DFT results

Q: What does PBE0-D3(BJ)/SMD//B3LYP-D4 give for aqueous-phase rupture of the Si–O linkage by H2O, facilitated by H$_3$PO$_4$, in aluminum silicate modeled as the cluster Si(OH)$_3$-OAl(OH)$_2$(H$_2$O) (with 3 extra explicit water molecules and 1 M etchant, via an associative route) (remark: this method missed its lab check; the change with temperature is unreliable; the metal has fewer neighbors than in many solids, so may react far more easily than its film; the metal may hold too few waters; forms with a further bridge, which can be much lower, were left out)?
A: The log₁₀(k$_{TST}$/s⁻¹) per bond (80 °C, [etchant] = 1 M) is 0.8 and the log₁₀(k$_{TST}$/s⁻¹) per bond (160 °C, [etchant] = 1 M) is 2.9.

Task: estimate the LAK on r²SCAN geometries result for a Ga atom (with a share of the trapped electrons; neighbours O at 1.87 and 1.94 Å; nearest metal Ga at 2.49 Å; 3.2 Å from the defect) at interstitial H (charge -1; as a hydroxyl; nearest metals Ga at 2.4 Å, Ga at 2.4 Å, Ga at 2.8 Å, Ga at 3.2 Å and Ga at 3.4 Å) in amorphous form of Ga$_2$O$_3$ (remark: such values missed their lab check; a learned potential made the glass; metals trap two of the electrons, and in HSE06 such forms are almost never as stable as charge +1; includes a lasting rearrangement of the glass).
Answer: nuclear quadrupole coupling constant C_Q of ⁷¹Ga 47.6 MHz and asymmetry parameter of the nuclear quadrupole interaction 0.89

Q: What does RPBE//r²SCAN+rVV10 give for the reaction Sc(py)2* + 3 F* → Sc vacancy + ScF3(py)2(g) (py = pyridine) at a top Sc atom (originally bonded to 5 F) on five-coordinate site of ScF$_3$(100) (in-plane supercell area: 1.62 nm2) (remark: not checked against measurements; a state may be metastable; the vacancy's form may be peculiar to r2SCAN+rVV10)?
A: The E$_{des}$ of the etch product is 2.72 eV.

Task: estimate the PBEsol ΔSCF on HSE06 geometries result for a Ga atom (bonded to 4 As at 2.45 to 2.47 Å; 9.0 Å into the GaAs from the interface) in a stack of Al$_2$O$_3$-covered, gallium-terminated GaAs(001) (remark: atoms' shifts narrowly missed their lab check; one small model of the interface).
Answer: E$_B$ − ⟨E$_B$⟩ for Ga 2p (average taken inside the GaAs) 0.01 eV, initial-state ΔBE(Ga 2p) vs. mean line in the GaAs interior 0.01 eV and total minus initial-state Ga 2p core-level shift (both relative to the mean line inside the GaAs) 0.00 eV